Calculated properties

With DFT (r2SCAN), we obtain for Co on the Si site (Co$_{\mathrm{Si}}$) in WSi$_2$ in I4/mmm (remark: not checked against measurements) a defect formation energy relative to the lowest-energy Co site at the W-rich limit where a native defect becomes spontaneous of 0.00 eV, a defect formation energy relative to the lowest-energy Co site at the Si-rich limit where a native defect becomes spontaneous of 4.41 eV and an E$_f$ − E$_f$,min for Co sites at mid-range chemical potentials of 0.28 eV.
With DFT (PBEsol), we obtain for Co on Ta's site in TaSi2 in P6222 (remark: not checked against measurements; it's magnetic in only some functionals) a defect formation energy relative to the lowest-energy Co site at the Ta-rich limit where a native defect becomes spontaneous of 2.98 eV, a defect formation energy relative to the lowest-energy Co site at the Si-rich limit where a native defect becomes spontaneous of 0.00 eV and an E$_f$ − E$_f$,min for Co sites at mid-range chemical potentials of 0.00 eV.
With DFT (PBEsol), we obtain for Co on the Ni site (Co$_{\mathrm{Ni}}$) in NiSi$_2$ in Fm-3m (remark: not checked against measurements; the real crystal may never be dilute in its defects) a defect formation energy relative to the lowest-energy Co site at the Ni-rich limit where a native defect becomes spontaneous of 0.00 eV, a defect formation energy relative to the lowest-energy Co site at the Si-rich limit where a native defect becomes spontaneous of 0.00 eV and an E$_f$ − E$_f$,min for Co sites at mid-range chemical potentials of 0.00 eV.
Calculations on Co on Ti's site in TiSi in Pnma with DFT (PBEsol) (remark: not checked against measurements; it's magnetic in only some functionals) yield a defect formation energy relative to the lowest-energy Co site at the Ti-rich limit where a native defect becomes spontaneous of 3.94 eV, a defect formation energy relative to the lowest-energy Co site at the Si-rich limit where a native defect becomes spontaneous of 0.00 eV and an E$_f$ − E$_f$,min for Co sites at mid-range chemical potentials of 0.61 eV.
Calculations on Co on the Al site (Co$_{\mathrm{Al}}$) in RhAl in Pm-3m with RPBE (remark: not checked against measurements) yield a defect formation energy relative to the lowest-energy Co site at the Rh-rich limit where a native defect becomes spontaneous of 0.00 eV, a defect formation energy relative to the lowest-energy Co site at the Al-rich limit where a native defect becomes spontaneous of 2.40 eV and an E$_f$ − E$_f$,min for Co sites at mid-range chemical potentials of 0.89 eV.
With DFT (PBEsol), we obtain for Co on the Al site (Co$_{\mathrm{Al}}$) in Ni$_2$Al$_3$ in P-3m1 (the 2d Al site) (remark: not checked against measurements) a defect formation energy relative to the lowest-energy Co site at the Ni-rich limit where a native defect becomes spontaneous of 2.00 eV, a defect formation energy relative to the lowest-energy Co site at the Al-rich limit where a native defect becomes spontaneous of 3.38 eV and an E$_f$ − E$_f$,min for Co sites at mid-range chemical potentials of 2.61 eV.
With RPBE, we obtain for Co on the Al site (Co$_{\mathrm{Al}}$) in Al$_3$Zr in I4/mmm (the 4c Al site, D023 structure) (remark: not checked against measurements) a defect formation energy relative to the lowest-energy Co site at the Al-rich limit where a native defect becomes spontaneous of 0.93 eV, a defect formation energy relative to the lowest-energy Co site at the Zr-rich limit where a native defect becomes spontaneous of 0.00 eV and an E$_f$ − E$_f$,min for Co sites at mid-range chemical potentials of 0.00 eV.
Calculations on Co on the Ru site (Co$_{\mathrm{Ru}}$) in RuSi in Pm-3m with DFT (PBEsol) (remark: not checked against measurements; it's magnetic in only some functionals) yield a defect formation energy relative to the lowest-energy Co site at the Ru-rich limit where a native defect becomes spontaneous of 0.00 eV, a defect formation energy relative to the lowest-energy Co site at the Si-rich limit where a native defect becomes spontaneous of 0.00 eV and an E$_f$ − E$_f$,min for Co sites at mid-range chemical potentials of 0.00 eV.
With DFT (PBEsol), we obtain for Co on Al's site in RuAl in Pm-3m (remark: not checked against measurements; it's magnetic in only some functionals) a defect formation energy relative to the lowest-energy Co site at the Ru-rich limit where a native defect becomes spontaneous of 0.00 eV, a defect formation energy relative to the lowest-energy Co site at the Al-rich limit where a native defect becomes spontaneous of 2.01 eV and an E$_f$ − E$_f$,min for Co sites at mid-range chemical potentials of 0.87 eV.